Calculated properties

crystal & system & theory & remark & mean bond distance around Al [angstrom] & shortest Al–X bond (X = any bonded atom) [angstrom] & Al-site ECoN & maximum Al displacement from the ideal position [angstrom] & maximum O displacement from the ideal position [angstrom] \\
\hline
(La, Al) co-doped Ruddlesden-Popper Sr5Ti4O13 (1 La on Sr sites and 1 Al on Ti sites per 2 formula units) & lowest arrangement found, stress-free, space group C2 & r2SCAN+rVV10 & not checked against measurements & 1.918 & 1.896 & 6 & 0.03 & 0.29 \\
SrTiO3 in the perovskite structure with 3 Nd and 3 Al substituting for Sr and Ti, respectively, per 8 f.u. & one quasi-random cell, stress-free, space group P1 & r2SCAN+rVV10 & not checked against measurements & 1.915 & 1.893 & 6 & 0.02 & 0.43 \\